W on a lattice site in fcc gold (substitution level 1/27) was studied in vdW-DF-cx, where its average DOS within approximately ±0.4 eV of the Fermi level equals 0.512 states/eV per atom.

Pt5 Se8 Te2 [P3m1, #156] was studied in MS-PBEl, where its average DOS within approximately ±0.4 eV of the Fermi level equals 0.300 states/eV per atom.

Within r²SCAN+SOC, W substituting for Ta in TaNb2Ru5 [Pbam] (1 in 4) is found to have an average DOS within approximately ±0.4 eV of the Fermi level of 0.494 states/eV per atom.

A substitutional Ag impurity at the Co site in Al1 Co2 Si2 [P3̄m1, #164] (substitution level 1/12) was studied in PBEsol, where its average DOS within approximately ±0.4 eV of the Fermi level equals 0.271 states/eV per atom.

A neutral Pt-on-Zr antisite in Pt3 Ti2 Zr3 [P6₃/mcm, #193] (cell size N_atoms = 32) was studied in r2SCAN, where its average DOS within approximately ±0.4 eV of the Fermi level equals 0.909 states/eV per atom.

A neutral Cu vacancy defect (site 1 of 4) in Cu8 In3 Mg1 [P3m1, #156] (cell size N_atoms = 36) was studied in r2SCAN, where its average DOS within approximately ±0.4 eV of the Fermi level equals 0.279 states/eV per atom.

Within rVV10, a substitutional Br impurity at the Se site (next to 3 Ta) in Se4 Ta1 Zr1 [P3̄m1, #164] (substitution level 1/16) is found to have an average DOS within approximately ±0.4 eV of the Fermi level of 0.365 states/eV per atom.

Within TM, Ca5 Mg1 [P4/mmm, #123] is found to have an average DOS within approximately ±0.4 eV of the Fermi level of 1.075 states/eV per atom.

Within MS1, Ga substituting for Al (5-fold site) in BaAuAl6 [P4/mmm] (1 in 24) is found to have an average DOS within approximately ±0.4 eV of the Fermi level of 0.248 states/eV per atom.

Within r2SCAN, La2Ag4ZnAl3 [C222] is found to have an average DOS within approximately ±0.4 eV of the Fermi level of 0.628 states/eV per atom.

Within r2SCAN, a neutral Zn vacancy defect (site 2 of 3) in Cu3 La2 Mg1 Zn4 [P4̄m2, #115] (cell size N_atoms = 40) is found to have an average DOS within approximately ±0.4 eV of the Fermi level of 0.676 states/eV per atom.

Within HISS, Ta3NbMoS10 [Cm] (remark: doubtful: the average over energy may be far from the value at the Fermi level itself, and can even change the other way) is found to have an average DOS within approximately ±0.4 eV of the Fermi level of 0.439 states/eV per atom.